DFT results

beta-Ga₂O₃ (C2/m) by DFT (PBEsol) => mean bond length at the Ga site for 4-fold coordination 1.907 Å